crystal & space group & system & theory & remark & rigid ΔW$_{sep}$ per Re atom (doped minus pure crystal) [eV] & rigid-block cohesive strength estimated at the separation of maximum traction in r2SCAN [GPa] & estimated change in peak cohesive stress (σ$_{max}$ − σ$_{max}$,pure)/σ$_{max}$,pure at the r2SCAN peak-traction opening [%] \\
\hline
Rh (metallic rhodium) & Fm-3m, cubic & cleavage along a (111) plane doped with Re at Rh sites, Re coverage 4.0 atoms nm⁻² or 1 per 4 primitive 1×1 cells, no net cell charge, cleavage through a 2.19 Å interlayer gap & PBEsol on rescaled r2SCAN geometries & not checked against measurements; may be of another magnetic state & 0.62 & 40.2 & 6.2 \\